ScSi (Cmcm, orthorhombic), carbon–vacancy defect pair (C(i)–Vac(Sc)) by RPBE (remark: not checked against measurements; only metastable, as the same atoms are lower as a pair) → formation energy relative to the most stable C site in the extreme Sc-rich limit, where a native defect has zero formation energy 5.57 eV, formation energy relative to the most stable C site in the extreme Si-rich limit, where a native defect has zero formation energy 1.07 eV, formation energy relative to the most stable C site, at the midpoint of the chemical potential range 2.70 eV
(111) surface of germanium with every outermost atom terminated by a single hydrogen atom, etch step (*Ge)GeH2F + HCl(g) → *GeH + GeH2ClF(g) (HCl breaking the last Ge-Ge back bond), 1.25 nm² cell by r²SCAN+rVV10 → ZPE correction to the activation energy from the adsorbed state -0.07 eV, ΔZPE (separated reactants → TS) -0.02 eV, ZPE correction to E_ads (before reaction) 0.04 eV, ΔZPE of reaction (isolated reactants to isolated products) 0.04 eV
N vacancy near the interface of a Si3N4 layer on the polar faces of Al0.25Ga0.75N, 1.4 Å into the Al0.25Ga0.75N from interface 1, the metal face, (0001), of Al0.25Ga0.75N against Si3N4, at a site bonded to 4 Ga by TASK (remark: one site in one model; one charge is only metastable; the same calculation in HSE06 missed its lab check) → Fermi level position above the Al0.25Ga0.75N VBM where the stable charge state changes between +2 and +1 -0.02 eV
a-SiOCN containing 11 at.% H (Si40O40N18C10H14 cell), reaction Si-N + HBr → Si-Br + H-N of one molecule with one Si-N bond, at one 1.78 Å bond picked as typical, with the attacked Si bonded to 1 O, 2 N and 1 C, and the leaving N to 3 Si at angles of 109° and 126° to the bond by r²SCAN+rVV10 (remark: the glass is a bond-switching model; the attacked bond doesn't fully break) → zero-point energy correction to the transition-state energy relative to the free gas and the empty glass -0.01 eV, zero-point energy correction to the reaction energy (relative to the free gas and the empty glass) 0.16 eV
aqueous-phase [Cu(NH3)5(H2O)]3+, octahedral, triplet by B3LYP-D4/C-PCM with no outer waters → O-H bond distance (most positive H) 0.973 Å, ZPE 578.3 kJ/mol, Cu coordination number 6
indium gallium oxide (amorphous, 1 In per 1 Ga), O atom (bonded to 1 In and 2 Ga; 3.18 Å from the defect) at an O vacancy holding one H (charge -1; as H on metal; the missing O was bonded to 1 In and 3 Ga; nearest metals In at 1.5 Å, Ga at 1.7 Å, Ga at 2.1 Å, Ga at 2.7 Å and Ga at 3.0 Å) by LAK on r²SCAN geometries (remark: such values missed their lab check; a learned potential made the glass; metals trap two of the electrons, and in HSE06 such forms are almost never as stable as charge +1; includes a lasting rearrangement of the glass) → ¹⁷O C_Q 4.34 MHz
quartz (SiO2) (P3221, trigonal), zirconium–oxygen defect pair (Zr(Si)–O(i)), net spin 1 μB at charge +1 and 0 μB at charge 0 by r2SCAN (remark: it has rearranged away from the named sites; one vibration describes it poorly; from an extrapolated curve; such values missed their lab check) → Huang-Rhys parameter for charge state +1, from the relaxed geometry of charge state 0 49
outward hopping of atomic B at the W(100) facet, 1.2 B atoms/nm², from its most stable site 2.15 to 4.3 Å deep to that up to 2.15 Å deep by rev-vdW-DF2 + harmonic transition-state theory (remark: not checked against measurements; a lower route may have been missed) → lg(k/s⁻¹) at 200 °C -5.8, lg(k/s⁻¹) at 300 °C -2.5, lg(k/s⁻¹) at 400 °C -0.1
reactant complex of the gas-phase abstraction Mo((CH3)3CN)2(N(CH3)2)2 + CH3 → Mo((CH3)3CN)2(CH3NCH2)(N(CH3)2) + CH4, doublet by r²SCAN-D4//ωB97X-D3(BJ) (remark: not checked against measurements) → relative enthalpy at 298 K (vs. separated reactants) -8.4 kJ/mol
single Fe adatom on β-Si3N4(10-10) with 4.5 NH2 and 4.5 NH per nm², unreacted with the surface by PBEsol (remark: the same calculation in r2SCAN+rVV10 missed its lab check; may include a change of the surface itself; rests on an intact structure that is metastable against reacting with the surface) → single-atom adsorption strength relative to the gas-phase atom (higher = more strongly bound) 1.18 eV
HfO2 (Pca21), Al on Hf's site next to Si on Hf's site, charge 0, spin 1/2, about C1 symmetry, nucleus: Hf with 7 O at 2.05 to 2.41 Å, 2.41 Å from the atom with the most spin by PBEsol on HSE06 geometries (remark: a lower, rearranged state exists; the electron may be partly the host's own; the isotropic part lacks core polarization) → ¹⁷⁷Hf Fermi contact hyperfine interaction -8.34 MHz, axial part (A∥ − A_iso)/2 of the ¹⁷⁷Hf hyperfine tensor -0.40 MHz
hydroxylated wurtzite ZnO(0001) with a bridging OH density of 5.6 × 10¹⁴ cm⁻², O atom (bonded to C, and to Zn of the surface; accepting an H bond from O) of intact adsorbed CO, coverage 0.92 per nm² by PBEsol ΔSCF on r²SCAN+rVV10 geometries (remark: not checked against measurements; the slab has an unscreened polarization field; a bond of the surface opens) → O 1s binding energy shift relative to O bonded to C in gas-phase CO -8.19 eV
gaseous WCl5(thf)⁺, singlet, cation of: pentachloro(tetrahydrofuran)tungsten by ωB97X-D3(BJ) → maximum Cl–W–O valence angle 180 degrees
diffusion of the interstitial H along the coincidence interface of tetragonal WSi2(110) with Ta-terminated WC-type TaN(0001), matched at 4:9 surface cells, rotated by 0.2°, TaN strained by 3.1% and 2.3% by PBEsol (remark: the same calculation in r2SCAN missed its lab check; an idealized interface) → E_m along [-111] 0.66 eV, migration energy barrier for the in-plane direction perpendicular to [-111] 0.66 eV, lowest activation energy for migration along the boundary minus that in the bulk 0.28 eV, migration barrier in the easiest direction minus the bulk's, plus the segregation energy -1.06 eV
rock-salt MgO with 2 Y for Mg and 1 Mg vacancy in 16 formula units, lowest arrangement found, stress-free, space group C2, pseudocubic axes a ≤ b ≤ c by PBEsol on r²SCAN+rVV10 geometries (remark: not checked against measurements) → site-averaged aa component of the Mg Born effective charge tensor 2.00 e, mean Born effective charge Z*_bb of Mg 2.01 e, mean cc component of the Born effective charge tensor of Mg 2.01 e, site-averaged aa component of the Y Born effective charge tensor 3.67 e, mean Born effective charge Z*_bb of Y 3.56 e, mean cc component of the Born effective charge tensor of Y 3.56 e
CoSi2 (Fm-3m, cubic), decohesion at a (111) layer of iron atoms substituting for cobalt, fluorite-type structure, 2.05 Fe per nm² or 1 per 4 primitive cells of the plane, neutral cell, cut between atomic planes 1.53 Å apart, with Si outermost on both sides by PBEsol on rescaled r²SCAN geometries (remark: not checked against measurements; may be of another magnetic state) → W_sep(with Fe) − W_sep(pure) per Fe atom for rigid cleavage -0.07 eV, σ_max of the rigid traction–separation curve (estimated at the r²SCAN peak position) 29.0 GPa, relative change in maximum cleavage stress with respect to the pristine crystal, estimated at the separation where the r²SCAN traction peaks -0.4 %